Computed values

formula	space group	case	theory	result
HfSnSe2Te2	P3m1	-	r2SCAN+D3(BJ)	volume 29 Å^3/atom
alpha-strontium metasilicate	C2/c	-1.2% uniaxial strain along [010]	r²SCAN	longest Sr bond length in the first coordination shell 2.730 angstrom; avg. transverse strain ε_T 0.331 %